Computed values

When randomly distributed Pt_Al substitutional defects in aluminum (Al) (No. 225) (12.0 for every 100 atomic sites of the perfect crystal) is calculated with DFT-PBEsol, the minimum interatomic distance r_min for Pt-Pt pairs is 2.86 Å, the shortest Pt–Al distance is 2.54 Å and the minimum interatomic distance r_min for Al-Al pairs is 2.66 Å.